Calculated properties

An ordered monolayer of the carboxylic acid C11H5F17O2 (R-COOH → RCOO* + H*, R = 1H,1H,2H,2H-perfluorodecyl, H* on a surface anion) on bare tetragonal SrTiO3(001), TiO2-ended was studied in rev-vdW-DF2 (remark: not checked against measurements; a small difference, which magnifies errors), where its ΔE per added molecule (1.65 → 2.20 molecules/nm², ΔE < 0 favorable) equals -1.9 eV and its ΔE per added molecule (2.20 → 3.30 molecules/nm², ΔE < 0 favorable) equals -2.9 eV.

Within HSE06 (relaxed in HSE06), H at an interstitial site in amorphous In-Ga-Zn oxide (In:Ga:Zn = 1:2:1 at. ratio) (N = 171 atoms, sample 6, EF − E_CBM = 0, with respect to ½H2) (remark: a learned potential made the glass; the activation energy is too high, to judge by measurements) is found to have an E_f + Em (lowest formation energy, long-range migration barrier), q = +1 of 0.18 eV.

An O atom (neighbours In at 2.08 Å (which has 6 O), In at 2.22 Å (6 O), Zn at 2.25 Å (5 O), In at 2.27 Å (6 O)) in non-crystalline In-Zn oxide of metal composition In:Zn = 5:1 (undefected host, quenched structure no. 2, broadening width 1 eV, energies corrected to reproduce the experimental peak in ZnO) was studied in r2SCAN with half a core hole (remark: such values missed their lab check; a learned potential made the glass), where its energy of the 5th of 5 peaks in the oxygen K-edge X-ray absorption spectrum equals 543.2 eV.

Within PBEsol on r2SCAN geometries, silver impurity atoms dissolved in VN [P-6m2] (chemical potentials bounded by the elemental phases or spontaneous vacancy formation, competing compounds not considered) (remark: not checked against measurements; this route is in doubt) is found to have an equilibrium Ea for interstitial diffusion from the ground-state site, V-rich of 9.78 eV and an equilibrium Ea for interstitial diffusion from the ground-state site, N-rich of 12.54 eV.

Within transition-state theory on HSE06//r2SCAN+rVV10 with r2SCAN+rVV10's prefactor, Cu₁ on bare anatase TiO2(101) (remark: the same calculation in r2SCAN+rVV10 missed its lab check on barriers; the program warned about an electronic state) is found to have a rate constant k_hop(25 °C) per path, easiest direction of 2.4e-05 s⁻¹, a rate constant k_hop(100 °C) per path, easiest direction of 0.062 s⁻¹, a rate constant k_hop(250 °C) per path, easiest direction of 480 s⁻¹ and a rate constant k_hop(400 °C) per path, easiest direction of 68000 s⁻¹.

gaseous Al(EtCp)Me (name: (ethylcyclopentadienyl)(methyl)aluminium) was studied in G0W0@ωB97X-D3(BJ)//ωB97X-D3(BJ) (remark: not checked against measurements), where its binding energy of occupied level 1, counted from the highest, with levels of like energy grouped equals 6.2 eV, its binding energy of occupied level 2, counted from the highest, with levels of like energy grouped equals 8.6 eV, its binding energy of occupied level 3, counted from the highest, with levels of like energy grouped equals 9.0 eV, its binding energy of occupied level 4, counted from the highest, with levels of like energy grouped equals 9.2 eV, its binding energy of occupied level 5, counted from the highest, with levels of like energy grouped equals 10.4 eV and its binding energy of occupied level 6, counted from the highest, with levels of like energy grouped equals 11.0 eV.

Within RPBE//rev-vdW-DF2, the decomposition of CH3OH* to CH3O* + H* over Mo(321) in the presence of coadsorbed cyclopentadienyl (Cp) at 2.4 nm⁻² (slab area 1.67 × 10⁻¹⁴ cm² per cell) (remark: the layer has a lower arrangement that the search missed) is found to have an activation barrier for the back reaction starting from separately adsorbed products of 1.90 eV.

CH3N(CH3)CH2CHN(CH3)CH3 transfer from adsorbed Ni(CH3N(CH3)CH2CHN(CH3)CH3)Cl2 to the Al-terminated NiAl(100) surface to leave adsorbed NiCl2 was studied in harmonic transition-state theory on rev-vdW-DF2 (remark: this method missed its lab check on barriers; the saddle has no imaginary mode on a rigid slab; an earlier saddle may be higher), where its log10 of the rate constant of the forward reaction in s⁻¹ at 200 °C equals 10.6, its log10 of the rate constant of the forward reaction in s⁻¹ at 300 °C equals 11.1, its log10 of the rate constant of the forward reaction in s⁻¹ at 400 °C equals 11.4 and its lg(k_rev/s⁻¹) at 300 °C, site-normalised, unit coverages equals 8.5.

Within HISS, an H interstitial defect near the HfO2–GaN(0001) interface (4.6 Å into amorphous HfO2 from interface 2 (N face, (000-1), of GaN against HfO2), bonded to 1 O at charge +1 and to 3 Hf at charge -1, EF at the GaN VBM, vs. H2 molecules) (remark: one site in one model; not checked against measurements) is found to have a defect formation energy E_f for q = +1 of -2.89 eV and a defect formation energy E_f for q = -1 of 3.36 eV.

Within HSE06 hybrid DFT, a missing oxygen atom near the interface of o-HfO2(100) on a-Al2O3 (0.8 Å into the orthorhombic HfO2 from interface 1, at a site bonded to 1 Al + 2 Hf, Fermi level at the VBM of orthorhombic HfO2, against O2 molecules) (remark: one site in one model; not checked against measurements) is found to have a defect formation energy E_f for q = +2 of -2.73 eV, a defect formation energy E_f for q = +1 of 1.79 eV, a defect formation energy E_f for q = 0 of 6.44 eV, a defect formation energy E_f for q = -1 of 11.95 eV and a defect formation energy E_f for q = -2 of 17.52 eV.

Within r2SCAN+rVV10, the etch step (*Ge)Ge(OH)3 + H2O(g) + NH3(g) → *GeH + Ge(OH)4(g) + NH3(g) (H2O breaking the last Ge-Ge back bond, with NH3 as the proton's relay; once the site has reacted with 2 H2O) on Ge(100)-(2×1), with one H on each dimer atom (1.28 nm² cell) (remark: not checked against measurements) is found to have an E(slab with both reactants co-adsorbed) − E(slab) − ΣE(isolated molecules) of -1.08 eV.

The reaction N-H* + Ga(NMe2)3 → N-Ga(NMe2)2* + HNMe2 (first ligand exchange) on β-Si3N4(0001) functionalized with 6.0 NH2 and 6.0 NH per square nanometer (simulation box cross-sectional area: 1.50 nm2) was studied in HSE06-D3(BJ)//r2SCAN+rVV10, where its slab LUMO energy relative to vacuum after the reaction step (any gaseous product removed) equals -0.83 eV.